Compound & Symmetry & Method & Result \\
\hline
BaPdZn3 & Pm-3m & LDA+SOC & density of electronic states g(E) within roughly 0.2 eV on either side of the Fermi level 0.541 states/eV per atom \\
tetragonal Pd3NiAu2 & P4/mmm & PBEsol+SOC & density of electronic states g(E) within roughly 0.2 eV on either side of the Fermi level 0.951 states/eV per atom; largest local spin magnetic moment μ_spin 0.830 μ_B; maximum absolute m_orb over all atomic sites 0.098 μ_B \\
tetragonal Au4Pb & I4/mmm & r2SCAN meta-GGA & density of electronic states g(E) within roughly 0.2 eV on either side of the Fermi level 0.312 states/eV per atom \\
tetragonal Ni2Pd2SbAs & P4mm & vdW-DF-cx & density of electronic states g(E) within roughly 0.2 eV on either side of the Fermi level 0.769 states/eV per atom \\